Simulation summary

HSE06 run on silicon, complex formed by a sulfur substitutional and a tin substitutional, charge +1, spin 1/2, about C3v symmetry, nucleus: Si with 4 Si at 2.35 to 2.36 Å, 3.86 Å from the atom with the most spin, mean of 3 alike (remark: probably depends on the cell's size; the isotropic part lacks core polarization) finished: ²⁹Si principal hyperfine coupling constant (smallest in magnitude) = -6.33 MHz, intermediate-magnitude principal value of the ²⁹Si hyperfine tensor = -6.58 MHz, largest-magnitude principal value of the ²⁹Si hyperfine tensor = -8.06 MHz
HSE06 run on 3C-silicon carbide (F-43m), scandium atom occupying a silicon lattice site, 3C polytype, charge 0, spin 1/2, about C3v symmetry, nucleus: Si with 4 C at 1.88 to 1.89 Å, 3.57 Å from the atom with the most spin, mean of 3 alike (remark: the isotropic part lacks core polarization) finished: ²⁹Si principal hyperfine coupling constant (smallest in magnitude) = 0.50 MHz, intermediate-magnitude principal value of the ²⁹Si hyperfine tensor = 1.05 MHz, largest-magnitude principal value of the ²⁹Si hyperfine tensor = 1.19 MHz